Simulation summary

Task: estimate the r²SCAN result for Al2Au2Cu3 in C2/m, No. 12.
Answer: real part of the dielectric constant at a wavelength of 633 nm -10 and imaginary part of the dielectric function at 633 nm 17